| Formula | Functional | Distance to the nearest W atom (at the easiest hop's saddle) [Å] | Height above the clean surface's outermost atom (at the easiest hop's saddle) [Å] | Bader charge (at the easiest hop's saddle) [e] | Magnitude of its Hirshfeld spin moment (at the easiest hop's saddle) [μB] |
|---|---|---|---|---|---|
| a single Ru adatom on W(110), with half a layer of O in threefold hollows (2×1) | r2SCAN+rVV10 | 2.30 | 0.74 | -0.22 | 0.99 |